Computed values

compound & case & theory & remark & ¹¹⁵In quadrupolar coupling constant C_Q [MHz] \\
\hline
amorphous indium-zinc oxide (2:1 In:Zn) & In atom (bonded to 5 O at 2.07 to 2.23 Å), sample 6, generated by quenching, no defect introduced & LAK on r²SCAN geometries & such values missed their lab check, which had only other elements; a learned potential made the glass & -204 \\